DFT results

Task: estimate the DD-PBE0 on HSE06 geometries result for a copper atom occupying a zirconium lattice site (Cu_Zr) in m-ZrO2 (charge -2, spin 1/2, about C1 symmetry, nucleus: Zr with 7 O at 2.01 to 2.31 Å, 3.6 Å from the atom with the most spin) (remark: not checked against measurements).
Answer: quadrupolar coupling constant of ⁹¹Zr -30.4 MHz